Computed values

| compound | space group | case | method | remark | result |
|---|---|---|---|---|---|
| BSG (Si30B8O72, B:Si = 4:15) | - | reaction B-O + NH3 → B-NH2 + H-O of one molecule with one B-O bond, at one 1.37 Å bond picked for a low transition state, with the attacked B bonded to 3 O, and the leaving O to 1 B and 1 Si at an angle of 124° to the bond | PBE0-D3(BJ) on r2SCAN+rVV10 geometries | not checked against measurements; the glass is a bond-switching model | energy of the pre-reaction complex relative to the gas-phase molecule and the bare glass -1.07 eV |
| gas-phase dissociation RhCp(OH2)⁻ (in loosely held pieces) → RhCp⁻ + H2O | - | - | ωB97M-V//ωB97X-D3(BJ) | not checked against measurements | reaction energy for dissociation at 0 K 0.38 eV |
| gaseous In2(C7H17N2O)2(Me)4 in the saturated vapor over solid In2(C7H17N2O)2(Me)4 (C7H17N2O has SMILES CN(C)CC([O-])CN(C)C) | - | molecular crystal, space group P-1, 1 formula unit per primitive cell, an ordered model of a disordered crystal | rev-vdW-DF2 | this method missed its lab check on differences between like compounds; melting and decomposition are ignored; this method overstates metal-organics' vapor pressures, on average over tenfold; a very soft mode may overstate the entropy and pressure; this functional's sublimation energies depend on the pseudopotentials | amount fraction at the temperature at which the equilibrium vapour pressure is 1 Torr 0.91 |
| the gas-phase reaction CoCp(CO)2 + Si(NH2)4 → Co(NHSi(NH2)3)(CO)2 + CpH | - | second reactant: a molecular model of an amino group; surface modeled: silicon nitride | PBE0-D3(BJ)//ωB97X-D3(BJ) | not checked against measurements; another of the model's groups binds in the highest saddle, which may lie too low | TS enthalpy relative to isolated reactants (triplet surface, T = 298 K) 117.7 kJ/mol |
| SnI3 + F⁻ channel of DEA to gaseous SnFI3 | - | - | r2SCAN-D4//ωB97X-D3(BJ) | not checked against measurements | thermodynamic threshold (T = 0 K) 1.10 eV |
| Co at the (10-13)[1-210] symmetric tilt grain boundary in hcp Ru | - | substituting for Ru, 1.5 solute atoms per nm² | LDA + Landauer transport | the same calculation in r2SCAN missed its lab check on pure metals' clean boundaries; the functionals differ widely on the added resistance; what a magnetic solute adds depends strongly on the functional; the functionals differ on the solute's moment; may not be converged; its magnetic state is unsure | added area-specific resistance vs. the undoped boundary 0.005 fΩ m²; RA product 0.323 fΩ m²; ⟨R⟩, average electron reflection probability 36.3 %; conductance per area from the Landauer formula 1.122 ×10¹⁵ S/m² |
| 2H-WS2 | P63/mmc, #194 | substitutional yttrium on the tungsten site (Y_W) | HSE06 | not checked against measurements | most positive stable charge 0.00 e; lowest stable charge state -2 e |
| attack of H3PO4(aq) that breaks the Si–N bond of Si(NH2)(OH)2-NHSiH3 (a cluster representing silicon nitride) | - | 3 further explicit waters, etchant at 1 mol/L, associative path | ωB97M-V/SMD//B3LYP-D4 | this method missed its lab check; probably overstates the barrier, as another protonated group would leave first; ωB97M-V's Si-N barriers are far below those from measured etch rates | ΔE‡_elec(gas) contribution to ΔG‡ (25 °C) 72.2 kJ/mol; implicit-solvent correction to the activation free energy at 25 °C -41.6 kJ/mol; zero-point energy contribution to the Gibbs free energy of activation at 25 °C -2.7 kJ/mol; thermal enthalpy term in the activation free energy at 25 °C -5.6 kJ/mol; entropic component of the activation free energy (−TΔS, 25 °C) 11.9 kJ/mol |
| wurtzite Al0.67Sc0.33N doped with 8.33% B on the cation sites | - | (0001) film at +3% biaxial strain, one quasi-random Al28Sc16B4N48 cell, single domain | r2SCAN+rVV10 | not checked against measurements; functionals disagree widely | piezoelectric modulus e33 3.42 C/m2 |
| cleavage of the InClI–I bond in gas-phase InClI2 | - | - | CCSD(T)//ωB97X-D3(BJ) | not checked against measurements | D_0 2.56 eV |
| polar orthorhombic ZrO2 (space group 29) with cation-site Ca at 3.12% and compensating O vacancies on 1.56% of the O sublattice | - | stress-free, one quasi-random Zr31CaO63 cell, lowest unconstrained path found for polarization reversal in 32 formula units | r2SCAN | not checked against measurements | polarization reversal barrier 26.7 meV per formula unit |
| gaseous GaH2(SMe) | - | name: dihydrido(methanethiolato)gallium | ωB97X-D3(BJ) | - | Hirshfeld partial charge on gallium 0.38 e; Hirshfeld atomic charge of each terminal H bound to the Ga centre -0.12 e; Hirshfeld charge on the methanethiolato ligand -0.14 e |
| transition state of the gas-phase reaction MoOCl4 + SiH3OH → Mo(OSiH3)(OH)Cl4 | - | singlet path; second reactant: a molecular model of a lone silanol, in its smallest model; surface modeled: silica | ωB97X-V | - | unsigned imaginary frequency νi 1189 1/cm; sum of Hirshfeld atomic charges Σq over the fragment from reactant 1 0.04 e |
| the gas-phase dissociation Co(MeCp) → Co + MeCp | - | - | B2GP-PLYP-D3(BJ)//ωB97X-D3(BJ) | not checked against measurements | D_0 2.84 eV |
| Cu2O(100) with 5.6×10¹⁴ cm⁻² bridging OH (copper native oxide model) | - | reaction [C5H7O2]* + Ru(EtCp)2 → EtCp* + [C5H7O2]Ru(EtCp)* (Ru(EtCp)2 = bis(ethylcyclopentadienyl)ruthenium) at a full inhibitor layer of acetylacetone (enol) (bound by Hacac + OH* → C5H7O2* + H2O; 2.8 per nm²), 1.43 nm² cell | r2SCAN+rVV10 | not checked against measurements; from a constrained structure, not a true saddle; the constraint may raise the top | apparent activation energy relative to the separated reactants 2.73 eV; activation energy from the adsorbed state 3.38 eV |
| SiFI* → SiI* + F* on the Ni/Si-terminated NiSi(010) surface (lattice parameters b < a < c) | - | - | harmonic transition-state theory on optB88-vdW//rev-vdW-DF2 | the same calculation in rev-vdW-DF2 missed its lab check on barriers; a much lower path may exist | base-10 logarithm of the forward reaction rate constant in s⁻¹ at 200 °C 0.6; base-10 logarithm of the forward reaction rate constant in s⁻¹ at 300 °C 2.7; base-10 logarithm of the forward reaction rate constant in s⁻¹ at 400 °C 4.2; log10 of the reverse rate constant in s⁻¹ at 300 °C, per site at unit coverages 1.4 |
| cleavage of the MoOCl–Cl bond in gas-phase MoOCl2 | - | - | CCSD(T)//ωB97X-D3(BJ) | not checked against measurements; some of this molecule's thresholds have a large triples correction | D_0 4.35 eV |
| dimer-reconstructed Si(100)-(2×1) surface with each dimer atom capped by one H | - | etch step (*O)(*Si)(*SiH)SiH + H2O2(g) → (*O)(*Si)SiH(OH) + *SiH(OH) (H2O2 breaking the Si-Si dimer bond; O inserted in one of its back bonds), 1.18 nm² cell | HSE06-D3(BJ)//r2SCAN+rVV10 | not checked against measurements | reaction energy from the separated reactants to the product -5.59 eV |
| amorphous In-Ga-Zn oxide (In:Ga:Zn = 1:3:6) | - | Zn atom (bonded to 4 O; to 6 O without the defect; 3.44 Å from the defect) at an O vacancy holding one H (charge -1; as H on metal; the missing O was bonded to 2 In, 1 Ga and 1 Zn; nearest metals In at 2.0 Å, Zn at 2.0 Å, Ga at 2.5 Å, In at 2.6 Å and Zn at 3.1 Å) | r2SCAN | such values missed their lab check; a learned potential made the glass; the structure isn't a minimum in HSE06; metals trap two of the electrons, and in HSE06 such forms are almost never as stable as charge +1; includes a lasting rearrangement of the glass | ⁶⁷Zn quadrupolar coupling constant C_Q -17.0 MHz; electric field gradient asymmetry parameter 0.65 |
| gaseous Pt(CO)4 | - | name: tetracarbonylplatinum | ωB97M-V//ωB97X-D3(BJ) | - | IE_ad 8.25 eV |
| a-SiO2 (4.1 OH/nm²) | - | band of the C-C stretch of CH3 bonded to C (mixed with the wag of CH2 bonded to C and Si; one mode per cell) at the reacting site after the step O-H* + Si(nPr)(OMe)3 → O-Si(nPr)(OMe)2* + MeOH, 1.5 nm² cell | rev-vdW-DF2 | such values missed their lab check in r2SCAN+rVV10; one small patch, and a learned potential made the glass; the product may have lower forms | harmonic frequency 1023 1/cm |
| hexagonal TaN | P-6m2, #187 | C randomly substituted for N, 2.9 per 100 lattice sites, or 6% of the N sites | PBEsol | - | typical C–C NN distance 4.67 Å; typical distance d(C–N) to the closest N atom 2.87 Å; typical distance d(C–Ta) to the closest Ta atom 2.21 Å; typical N–N NN distance 2.87 Å; typical distance d(N–Ta) to the closest Ta atom 2.21 Å; typical Ta–Ta NN distance 2.87 Å |
| β-Ga2O3 | - | Tc on Ga's site, on the Ga site with 6 O neighbours at a mean 2.00 Å, net spin 2 μB at charge +2 and 3 μB at charge +1 | HSE06 | such values missed their lab check | structural relaxation energy of the q = +2 state from the atomic positions of the q = +1 state 0.90 eV; mean number of phonons emitted (Huang–Rhys factor) on relaxing in charge state +2 from the charge +1 geometry 18; effective phonon energy at charge +2, +2/+1 configuration coordinate 42 meV; structural relaxation energy of the q = +1 state from the atomic positions of the q = +2 state 1.00 eV; mean number of phonons emitted (Huang–Rhys factor) on relaxing in charge state +1 from the charge +2 geometry 20; effective phonon energy at charge +1, +2/+1 configuration coordinate 43 meV |
| gas-phase dissociative ionization e⁻ + B(CH2SiMe3)Cl2 → B(CH2SiMe3)Cl + Cl⁺ + 2 e⁻ | - | - | ωB97M-V//ωB97X-D3(BJ) | not checked against measurements | thermodynamic threshold (T = 0 K) 18.30 eV |
| InGaZnO4 quenched into the amorphous state at 270 K ps⁻¹ | - | O atom (neighbours Ga at 1.83 Å (which has 4 O), Ga at 1.93 Å (5 O), Zn at 1.95 Å (4 O)), defect-free, quenched sample 4 | HSE06 ΔSCF on r2SCAN geometries | not checked against measurements; a learned potential made the glass | O 1s core-level binding energy shift relative to the O average in the defect-free film 0.49 eV |
| wurtzite AlN doped with 41.7% Er on the cation sites | - | stress-free, one quasi-random Al28Er20N48 cell | HSE06 | this method missed its lab check; 4f levels left out | calculated bandgap (counting any defect levels) 3.7 eV |
| Co at the Σ5 (210)[001] symmetric tilt grain boundary in fcc Ir | - | substituting for Ir, 1.21 solute atoms per nm² | LDA + Landauer transport | the same calculation in r2SCAN missed its lab check on pure metals' clean boundaries; what a magnetic solute adds depends strongly on the functional; may not be converged | AR_↑ 0.979 fΩ m²; spin-down channel area-specific resistance 0.923 fΩ m² |
| the reactant complex of the gas-phase oxidative addition Ru(C6H6) + HCl → RuH(C6H6)Cl | - | triplet | PBE0-D3(BJ)//ωB97X-D3(BJ) (ωB97X-V for some structures) | not checked against measurements | enthalpy minus the summed enthalpies of the isolated reactants, all at 298 K -47.3 kJ/mol |
| isolated neutral Cl–Te atom pair | - | lowest electronic state found, head-on collision, by centre-of-mass energy | scalar-relativistic PBE0 | not checked against measurements | closest-approach distance at 1 eV 1.837 Å; closest-approach distance at 3 eV 1.762 Å; closest-approach distance at 10 eV 1.608 Å; closest-approach distance at 30 eV 1.399 Å; closest-approach distance at 100 eV 1.113 Å; closest-approach distance at 300 eV 0.836 Å |
| gas-phase reaction Ru(C2H5)Cp(CO)2 + SiH(OSiH3)3 → RuHCp(CO)2 + Si(OSiH3)3(CH2CH3) | - | second reactant: a molecular model of a hydride; surface modeled: silica | ωB97X-D3(BJ) | - | transition-state entropy at 298 K and 1 bar (relative to the separated reactants, singlet path) -207.2 J/(mol K); zero-point contribution to the transition-state enthalpy (relative to the separated reactants, singlet path) -1.6 kJ/mol |
| H-covered Ge(001)-2×1, with its top layer of Si | - | band of the Si-H stretch of SiH bonded to two Ge (one mode per cell) at the reacting site after the step H* + H* → H2(g) (with both atoms from the first of two neighbouring top atoms that aren't dimerised (SiH-H and SiH-H); each site atom also has an outer H), 2.6 nm² cell | rev-vdW-DF2 | the product may have lower forms | mean bond distance of the stretching bonds 1.506 Å |
| MoO2Cl2* → MoO2Cl* + Cl* on Mo(110) precovered with 5.3 H/nm² | - | 1.12 nm² cell | rev-vdW-DF2 | this method missed its lab check on clean surfaces' barriers | ETS − E(gas-phase reactant) -4.45 eV; change in apparent activation energy relative to the clean surface, both measured from the gas phase 0.03 eV |